- Sr2PdPuO6 [R-3]: r2SCAN+U formation enthalpy -2.57 eV per atom
- Tl5CmS4 [C2/m, no. 12]: r2SCAN+rVV10 V/N 28.6 Å³/atom
- F2MgO6Se2 [P-3, no. 147]: r2SCAN+rVV10 electron effective mass for density of states calculations 0.69 m_e, effective density of states in the conduction band at 300 K 1.4e+19 per cm³, CB1–CB2 separation 1.15 eV, hole mass 8.5 m_e, hole DOS effective mass 21 m_e, hole effective density of states (Nv) at 300 K 2.5e+21 per cm³
- CdPd2Pr2 [P4/mbm, no. 127]: r2SCAN meta-GGA average interband ε₂ between 800 and 2500 nm 40
- Sc5MgAl3 [P63/mcm]: r2SCAN meta-GGA 3d orbital population per Sc atom (occupied states) 1.9, DOS-weighted average of E − EF over occupied Sc 3d states -1.30 eV, 3p orbital population per Al atom (occupied states) 2.8, DOS-weighted average of E − EF over occupied Al 3p states -1.86 eV
- indium(III) arsenate (InAsO4) [I4_1/amd, no. 141]: r2SCAN+SOC r2SCAN band gap with spin-orbit coupling 2.69 eV
- Cd2Rb2Se2Te [C2/m, no. 12]: r2SCAN+rVV10 Vzz at the Rb nucleus 4.93 ×10²¹ V/m², ηQ(Rb) 0.33, Rb quadrupolar coupling magnitude 15.9 MHz, position of the highest-frequency peak in the rubidium NQR spectrum 8.10 MHz, Vzz at the Cd nucleus 3.34 ×10²¹ V/m², ηQ(Cd) 0.09
- IrRuS4 [P2_1/c, no. 14]: r2SCAN meta-GGA (remark: metallic, and in good metals electrons carry most of the heat) ratio of bulk modulus to shear modulus 1.47, longitudinal wave speed cL 6.66 km s⁻¹, speed of sound (transverse waves) 3.97 km s⁻¹, Debye sound velocity vD 4.40 km s⁻¹, θD 529 K, glass limit of κ_lat 1.3 W m⁻¹ K⁻¹